First-principles data

formula & system & theory & strongest force attracting the SiCl species back towards the surface [eV/Å] & outward normal displacement Δz of SiCl at the force maximum [Å] & polar emission angle of SiCl on clearing the surface [deg] & in-plane centre-of-mass kinetic energy of the SiCl group as it comes free [eV] & kinetic part of the SiCl rovibrational energy at escape [eV] & instantaneous kinetic energy of the substrate atoms as the SiCl breaks clear [eV] \\
\hline
Cl-terminated Si(111) (one Cl per surface Si atom) & recoil ejection of SiCl from the surface, 8.435 eV center-of-mass recoil of SiCl along the outward normal, with its Si atom 2.06 Å below the highest atom and 3 Si-Si bonds to the substrate, cell area 1.15 nm², T = 0 K, one trajectory & r2SCAN molecular dynamics & 4.55 & 1.09 & 3 & 0.00 & 0.13 & 1.09 \\